Computed values

the first transition state in the aqueous cleavage of the Si-N bond of Si(NH2)2-NH in the ring Si(NH2)2NH(SiH2NH)3 (a cluster model of silicon nitride) by HF with H3O⁺ (3 further explicit waters, etchant at 1 mol/L, its parts already together, associative path; at this point: Si-O forms) was studied in B3LYP-D4/C-PCM, where its Si-N distance (bond to the leaving group) equals 1.684 Å, its magnitude of the imaginary frequency equals 116 cm-1, its Si-O distance (forming bond) equals 2.479 Å and its angle between the forming bond and the bond to the leaving group equals 83 degrees.
Within CCSD(T)//ωB97X-D3(BJ), the homogeneous gas-phase protolytic reaction between RhH₂F₄ and H₂ producing RhH₃F₃ and HF (remark: the same calculation in ωB97M-V missed its lab check on transition metals' reaction enthalpies; a species has a lower, rearranged form; a species is a high-lying quartet, not what would really form) is found to have a reaction enthalpy at 298 K of -160.8 kJ/mol.